First-principles data

| Crystal | Symmetry | Functional | Result |
|---|---|---|---|
| MgNb2Ir3Sb3 (magnesium niobium iridium antimonide) | No. 9 | r2SCAN | shear modulus 72.5 GPa; elastic modulus 189 GPa; ν 0.31; density ρ 10.6 g/cm3; modulus of hydrostatic compression 163 GPa; A^U 0.05 |
| In4GaSn4 | P2/m | r2SCAN | reflection dip wavelength λ_dip 710 nm; reflectance at the dip 82 % |
| SbP2O6 | No. 63 | r2SCAN | formation energy -1.94 eV per atom |
| intermetallic Ca2Ni2Al | No. 15 | r2SCAN | nickel 3d occupation number per atom 9.0; E_F-referenced center of mass of the occupied Ni 3d partial DOS -1.63 eV; aluminum 3p occupation number per atom 2.9; E_F-referenced center of mass of the occupied Al 3p partial DOS -2.34 eV |